## ReB2 (space group R-3m)
BEEF-vdW results
electronic density of states near the Fermi level (within about 0.2 eV): 0.300 states/eV per atom

## Mg2Co3Ga (space group R-3m), +2% biaxial strain parallel to (0001)
r2SCAN+rVV10 results
electronic density of states near the Fermi level (within about 0.2 eV): 0.354 states/eV per atom
near-EF spin polarization: -20.70 %
max. atomic spin moment ms: 1.628 μB
strain energy per atom: 9.489 meV per atom
avg. in-plane stress (+ = tension): 5.207 GPa

## Lu2Ru3Pt (space group R-3m)
HSE results
electronic density of states near the Fermi level (within about 0.2 eV): 0.385 states/eV per atom

## TaNbSiGe (space group Pmm2)
AM05 results
electronic density of states near the Fermi level (within about 0.2 eV): 0.392 states/eV per atom
average Fermi velocity: 6.589 10⁵ m/s

## ZrMo5 (space group Cmmm)
HSE results
remark: doubtful: the k-mesh, or the interpolation on it, may be too coarse
electronic density of states near the Fermi level (within about 0.2 eV): 0.381 states/eV per atom

## NiAsSe (space group Pmn21)
TM results
electronic density of states near the Fermi level (within about 0.2 eV): 0.549 states/eV per atom

## Pt3Rh (space group Cmmm)
r²SCAN results
electronic density of states near the Fermi level (within about 0.2 eV): 1.781 states/eV per atom
average Fermi velocity: 3.413 10⁵ m/s
Drude ħω_p (rms average over x, y and z): 7.966 eV
direction-averaged ρλ: 3.713 10⁻¹⁶ Ω m²

## WPt3 (space group Pm-3m)
rev-vdW-DF2 results
electronic density of states near the Fermi level (within about 0.2 eV): 1.631 states/eV per atom
average Fermi velocity: 2.845 10⁵ m/s

## Ti4WZn3 (space group P4/mmm)
PBEsol+SOC results
electronic density of states near the Fermi level (within about 0.2 eV): 0.743 states/eV per atom

## NiNbP2 (space group P63/mmc), on the lattice of NiMoP2
r²SCAN results
electronic density of states near the Fermi level (within about 0.2 eV): 0.375 states/eV per atom

## Ba2Pd2SiGe5 (space group Amm2), [010]–[100] shear strain: +1.2%
HSE results
electronic density of states near the Fermi level (within about 0.2 eV): 0.307 states/eV per atom
strain energy per atom: 0.172 meV per atom
shear stress: 0.246 GPa

## Sc3NiGa3Ge2 (space group P-62m)
LAK results
remark: doubtful: the cell isn't fully relaxed
electronic density of states near the Fermi level (within about 0.2 eV): 0.493 states/eV per atom